Task: estimate the r2SCAN result for the (116) surface of LaMnRhSi2 (I-4m2).
Answer: work function 3.56 eV

Q: What does r2SCAN give for the ZnTiHfN (150) surface (Cmcm)?
A: The work function is 3.51 eV.

Q: What does r2SCAN give for the GaCo3Nb2 (11-20) surface (P63/mmc)?
A: The work function is 4.24 eV.

Q: What does r2SCAN give for the InTi3O (011) surface (Cmcm)?
A: The work function is 3.80 eV.

Task: estimate the r2SCAN result for the MnCu4Se4 (105) surface (I-42m).
Answer: work function 5.60 eV

Task: estimate the PBEsol result for the V5Ti (111) surface (P-1).
Answer: work function 4.02 eV

Q: What does r2SCAN give for the NbSi (010) surface (Cmcm)?
A: The work function is 4.56 eV.

Task: estimate the r2SCAN result for the (0001) surface of AlB2-type MgB2 (P6/mmm).
Answer: work function 3.59 eV

Q: What does r2SCAN give for the C15 Os2La (111) surface?
A: The work function is 2.35 eV.

Task: estimate the r2SCAN result for the (110) surface of Co2GaSn (Fm-3m).
Answer: work function 4.51 eV

Q: What does r2SCAN give for the Fe2MnB4 (112) surface (Immm)?
A: The work function is 5.02 eV.

Q: What does r2SCAN give for the Sn2Ir (331) surface (Fm-3m)?
A: The work function is 4.53 eV.

Task: estimate the r2SCAN result for the NiMnAs (210) surface (Pnma).
Answer: work function 4.44 eV

Q: What does r2SCAN give for the L12 Ni3Ge (111) surface?
A: The work function is 4.91 eV.

Task: estimate the r2SCAN result for the (013) surface of TaFeAs (Pnma).
Answer: work function 4.20 eV

Task: estimate the r2SCAN result for the Zn2NiBa (010) surface (Cmcm) (non-spin-polarized).
Answer: work function 1.94 eV

Q: What does r2SCAN give for the Ru2Mo (001) surface (Cmcm)?
A: The work function is 4.62 eV.

Task: estimate the r2SCAN result for the tetragonal diiron boride (103) surface.
Answer: work function 4.41 eV
In the lab, Fe2B (I4/mcm) shows a work function of 3.3 eV.

Q: What does r2SCAN give for the (103) surface of Ni3Rh4 (I4/mmm)?
A: The work function is 4.62 eV.

Task: estimate the r2SCAN result for the Ni4GeB (100) surface (P21/m) (non-spin-polarized).
Answer: work function 4.66 eV

Q: What does r2SCAN give for the Mo7Ta (114) surface (Immm)?
A: The work function is 4.54 eV.

Task: estimate the r2SCAN result for the (101) face of TiP2 (titanium diphosphide) (Pnma).
Answer: work function 4.43 eV

Task: estimate the r2SCAN result for the Pd3BaP2 (20-1) surface (C2/m).
Answer: work function 4.30 eV

Q: What does r2SCAN give for the TiHf2N2 (201) surface (C2/m)?
A: The work function is 2.80 eV.

Q: What does r2SCAN give for the (310) surface of Ti4Co4Ge7 (I4/mmm) (no spin)?
A: The work function is 4.42 eV.

Task: estimate the r2SCAN result for the CaAsP2 (01-1) surface (P-1).
Answer: work function 4.86 eV

Q: What does r2SCAN give for the (10-11) surface of Li6PdZn2 (R-3m)?
A: The work function is 2.93 eV.

Task: estimate the r2SCAN result for the (40-3) surface of Tb3CoNi (C2/m).
Answer: work function 2.73 eV

Task: estimate the r2SCAN result for the RhNi2P (100) surface (I-4).
Answer: work function 4.82 eV

Task: estimate the r2SCAN result for the Al2Mn3B2 (111) surface (Cmmm).
Answer: work function 4.67 eV

Q: What does r2SCAN give for the rock-salt scandium monosulfide (100) surface (Fm-3m)?
A: The work function is 2.73 eV.

Q: What does r2SCAN give for the (211) surface of Nb3Ir (Pm-3n)?
A: The work function is 4.00 eV.